According to HSE06, Tc at the Si position (TcSi) in β-silicon nitride (charge +1, spin 1, about Cs symmetry, nucleus: Si with 4 N at 1.72 to 1.75 Å, 3.09 Å from the atom with the most spin, mean of 2 alike) (remark: the isotropic part lacks core polarization) has a ²⁹Si Fermi contact term of -8.39 MHz and an axial spin-dipolar term b of the ²⁹Si A-tensor (A∥ = a_iso + 2b) of -0.86 MHz.
According to HSE06, the vacancy–Sc complex (VC–ScSi) in 4H-silicon carbide (P6₃mc, No. 186) (4H polytype, charge 0, spin 1/2, on the hexagonal site of C and the quasi-cubic site of Si, about Cs symmetry, nucleus: Si with 4 C at 1.88 to 1.89 Å, 3.01 Å from the atom with the most spin, mean of 2 alike) (remark: the isotropic part lacks core polarization) has a ²⁹Si Fermi contact term of -15.9 MHz and an axial spin-dipolar term b of the ²⁹Si A-tensor (A∥ = a_iso + 2b) of -1.77 MHz.
According to PBEsol on HSE06 geometries, Ca in an interstitial position (Caᵢ) in diamond cubic silicon (charge 0, spin 1, about C3v symmetry, nucleus: Si with 4 Si at 2.31 to 2.49 Å and 1 Ca at 2.56 Å, 2.56 Å from the atom with the most spin, mean of 3 alike) (remark: probably depends on the cell's size; the isotropic part lacks core polarization) has a ²⁹Si Fermi contact term of -38.8 MHz and an axial spin-dipolar term b of the ²⁹Si A-tensor (A∥ = a_iso + 2b) of -0.51 MHz.
At the DD-PBE0 on HSE06 geometries level, the Cu–Hf complex (Cuᵢ–Hf_Si) in low quartz (silica) (charge +2, spin 1/2, about C1 symmetry, nucleus: Si with 4 O at 1.57 to 1.68 Å, 2.77 Å from the atom with the most spin) (remark: the isotropic part lacks core polarization) shows a ²⁹Si Fermi contact term of 2.62 MHz and an axial spin-dipolar term b of the ²⁹Si A-tensor (A∥ = a_iso + 2b) of -0.57 MHz.
According to r2SCAN on HSE06 geometries, B on Si's site next to a vacancy of O in HfSiO4 (I41/amd) (charge +2, spin 1/2, about Cs symmetry, nucleus: Si with 4 O at 1.62 to 1.63 Å, 3.34 Å from the atom with the most spin, mean of 2 alike) (remark: the isotropic part lacks core polarization) has a ²⁹Si Fermi contact term of 3.50 MHz and an axial spin-dipolar term b of the ²⁹Si A-tensor (A∥ = a_iso + 2b) of -0.28 MHz.